Simulation summary

According to transition-state theory on rev-vdW-DF2//r2SCAN+rVV10, the reaction C2H5S* + H* → EtSH at a full inhibitor layer of ethanethiol (bound by EtSH + OH* → C2H5S* + H2O; 4.5 per nm²) on amorphous Al2O3 with 7.2 OH per 100 Å² of surface (1.11 nm² supercell) (remark: r2SCAN+rVV10 missed its lab check on layers' densities and losses; an unconfirmed saddle; one patch of a glass that a learned potential made; the slab has a lower form; with estimated vibrations) has a Arrhenius activation energy of the forward reaction (250 °C) of 0.90 eV, a log10 of the rate constant of the forward reaction in s⁻¹ (250 °C) of 4.8 and a log10 of the reverse rate constant in s⁻¹ (250 °C) of 12.3. At the transition-state theory on ωB97M-V//r2SCAN+rVV10 level, the reaction C3H9OSi* + H* → C3H10OSi at a full inhibitor layer of chlorotrimethylsilane (bound by SiMe3Cl + H* → SiC3H9* + HCl; 2.5 per nm²) on amorphous HfO2 with 6.7 OH per 100 Å² of surface (1.19 nm² supercell) (remark: r2SCAN+rVV10 missed its lab check on layers' densities and losses; one patch of a glass that a learned potential made) shows a Arrhenius activation energy of the forward reaction (250 °C) of 0.78 eV, a log10 of the rate constant of the forward reaction in s⁻¹ (250 °C) of 4.9, a log10 of the reverse rate constant in s⁻¹ (250 °C) of 12.9, a Arrhenius activation energy of desorption of the gaseous product (250 °C) of 1.45 eV and a log10 of the rate constant of desorption of the gaseous product in s⁻¹ (250 °C) of 4.4. At the transition-state theory on optB88-vdW//r2SCAN+rVV10 level, the reaction C2F3O2* → CF3* + CO2 at a full inhibitor layer of CF3COOH (bound by CF3COOH → C2O2F3* + ½ H2; 6.3 per nm²) on clean Ru(0001) surface (1.57 nm² supercell) (remark: r2SCAN+rVV10 missed its lab check on layers' densities and losses; other bonds change too; with estimated vibrations) shows a Arrhenius activation energy of the forward reaction (250 °C) of 2.07 eV, a log10 of the rate constant of the forward reaction in s⁻¹ (250 °C) of -6.8 and a log10 of the reverse rate constant in s⁻¹ (250 °C) of 8.4.